DFT results

Crystal	Symmetry	Case	Functional	Remark	Result
c-boron phosphide	-	yttrium on the boron site, in the growth that favours it most, with chemical potentials relative to the elements of -3.71 eV for Y and -0.92 eV for B	r2SCAN with HSE06 band edges	not converged with the cell's size; the defect may not keep this charge in a larger cell; not checked against measurements	energy of formation for net charge -1 with the electron chemical potential at the VBM 10.82 eV
h-boron nitride	P63/mmc, #194	gold on the boron site, in the growth that favours it most, with chemical potentials relative to the elements of 0 eV for Au and -1.77 eV for B	r2SCAN+rVV10 with HSE06 band edges	not converged with the cell's size; not checked against measurements	energy of formation for net charge +1 with the electron chemical potential at the VBM 7.32 eV; energy of formation for net charge 0 with the electron chemical potential at the VBM 8.35 eV; energy of formation for net charge -1 with the electron chemical potential at the VBM 11.37 eV; energy of formation for net charge -2 with the electron chemical potential at the VBM 15.12 eV; energy of defect formation with the Fermi level at the gap centre 8.35 eV
C-type yttrium oxide	-	beryllium on the yttrium site, on the 8a site with 6 O neighbours at a mean 2.28 Å, in the growth that favours it most, with chemical potentials relative to the elements of -4.85 eV for Be and -8.04 eV for Y	r2SCAN with HSE06 band edges + a polaron self-interaction correction	not checked against measurements	energy of formation for net charge 0 with the electron chemical potential at the VBM 3.60 eV
ordered Ge0.25Si0.75	P-4m2, #115	tellurium on the germanium site, an ordered alloy, in the growth that favours it most, with chemical potentials relative to the elements of -0.21 eV for Te and 0 eV for Ge	r2SCAN with HSE06 band edges	not checked against measurements	energy of formation for net charge +2 with the electron chemical potential at the VBM 1.08 eV; energy of formation for net charge +1 with the electron chemical potential at the VBM 1.71 eV; energy of defect formation with the Fermi level at the gap centre 2.00 eV
cubic scandium oxide	-	arsenic on the oxygen site, with the pure elements as reservoirs	HSE06	an unsure finite-size correction; not checked against measurements	energy of formation for net charge +5 with the electron chemical potential at the VBM -4.10 eV
hafnium silicate (HfSiO4)	I41/amd, #141	yttrium on the silicon site, in the growth that favours it most, with chemical potentials relative to the elements of -8.34 eV for Y and -7.1 eV for Si	r2SCAN with HSE06 band edges + a polaron self-interaction correction	not converged with the cell's size; not checked against measurements	energy of formation for net charge 0 with the electron chemical potential at the VBM 5.54 eV
ordered Hf0.5Zr0.5O2	P-1, #2	bromine on the oxygen site, an ordered alloy, on the 2i site with 1 Hf + 2 Zr + 1 O neighbours at a mean 2.20 Å, in the growth that favours it most, with chemical potentials relative to the elements of -1.94 eV for Br and -5.3 eV for O	r2SCAN with HSE06 band edges + a polaron self-interaction correction	not converged with the cell's size; not checked against measurements	energy of formation for net charge 0 with the electron chemical potential at the VBM 4.10 eV
diamond-cubic germanium	-	substitutional potassium, in the growth that favours it most, with chemical potentials relative to the elements of -0.58 eV for K and 0 eV for Ge	r2SCAN with HSE06 band edges	an unsure finite-size correction; not converged with the cell's size; not checked against measurements	energy of formation for net charge -1 with the electron chemical potential at the VBM 4.46 eV; energy of formation for net charge -2 with the electron chemical potential at the VBM 5.00 eV; energy of formation for net charge -3 with the electron chemical potential at the VBM 5.75 eV; energy of defect formation with the Fermi level at the gap centre 4.08 eV
2H-molybdenum disulfide	P63/mmc, #194	erbium on the molybdenum site, in the growth that favours it most, with chemical potentials relative to the elements of -5.88 eV for Er and -2.92 eV for Mo	r2SCAN+rVV10 with HSE06 band edges	an unsure finite-size correction; the guest's 4f shell is frozen; not checked against measurements	energy of formation for net charge -3 with the electron chemical potential at the VBM 6.21 eV
alpha-germanium telluride	-	boron on the germanium site, in the growth that favours it most, with chemical potentials relative to the elements of 0 eV for B and -0.08 eV for Ge	r2SCAN+rVV10 with HSE06 band edges	not checked against measurements	energy of formation for net charge +1 with the electron chemical potential at the VBM 1.88 eV; energy of formation for net charge 0 with the electron chemical potential at the VBM 2.23 eV; energy of formation for net charge -1 with the electron chemical potential at the VBM 2.89 eV; energy of defect formation with the Fermi level at the gap centre 2.23 eV
HfO2	Pca21	interstitial K, in the growth that favours it most, with chemical potentials relative to the elements of 0 eV for K	r2SCAN with HSE06 band edges + a polaron self-interaction correction	a lower state may be missing; not checked against measurements	energy of formation for net charge 0 with the electron chemical potential at the VBM 7.65 eV
2H-WSe2	P63/mmc	interstitial Co, in the growth that favours it most, with chemical potentials relative to the elements of 0 eV for Co	r2SCAN+rVV10 with HSE06 band edges	a lower state may be missing; not checked against measurements	energy of formation for net charge +2 with the electron chemical potential at the VBM 1.47 eV; energy of formation for net charge +1 with the electron chemical potential at the VBM 1.34 eV; energy of formation for net charge 0 with the electron chemical potential at the VBM 2.14 eV; energy of formation for net charge -1 with the electron chemical potential at the VBM 3.09 eV; energy of defect formation with the Fermi level at the gap centre 2.09 eV
rutile SnO2	P42/mnm	interstitial Ag, in the growth that favours it most, with chemical potentials relative to the elements of 0 eV for Ag	r2SCAN with HSE06 band edges	a lower state may be missing; an unsure finite-size correction; not checked against measurements	energy of formation for net charge +3 with the electron chemical potential at the VBM -0.26 eV
WO3	P21/c	interstitial Li, in the growth that favours it most, with chemical potentials relative to the elements of -2.71 eV for Li	r2SCAN with HSE06 band edges	a lower state may be missing; not checked against measurements	energy of formation for net charge +1 with the electron chemical potential at the VBM -2.66 eV; energy of defect formation with the Fermi level at the gap centre -1.11 eV
ordered Sc0.125Al0.875N	Cm, #8	ruthenium on the aluminum site, an ordered alloy, on the 2a site with 4 N neighbours at a mean 1.91 Å, with the pure elements as reservoirs	HSE06	a hybrid suits this metal reservoir poorly; not checked against measurements	energy of formation for net charge -1 with the electron chemical potential at the VBM 9.11 eV; energy of formation for net charge -2 with the electron chemical potential at the VBM 13.04 eV; energy of formation for net charge -3 with the electron chemical potential at the VBM 18.36 eV
C	Fd-3m	Te on C's site, in the growth that favours it most, with chemical potentials relative to the elements of 0 eV for Te and 0.12 eV for C	r2SCAN with HSE06 band edges	not converged with the cell's size; an unsure finite-size correction; not checked against measurements	energy of formation for net charge +2 with the electron chemical potential at the VBM 13.48 eV; energy of defect formation with the Fermi level at the gap centre 18.78 eV